DFT results

At the r²SCAN+rVV10 level, sodium hexahydroxyplatinate in P3̄, no. 147 shows a G-modulus of 23 GPa and an E-modulus of 58 GPa.

At the r²SCAN level, a neutral v_Cu center in Rb₆Cu₃MnTa₂Se₄S₈ in Fddd, no. 70 shows a ΔM_tot per vacancy of 0.26 μ_B.

According to r²SCAN+U, WSi₂O₆ in C2/c, no. 15 has a first-step weight loss due to O₂ release of 9.5 %.

At the r²SCAN+rVV10 level, a (0 1 1)-oriented surface of Hg₃Bi₄Sb₂ in P1̄, no. 2 shows an electron work function of 4.22 eV.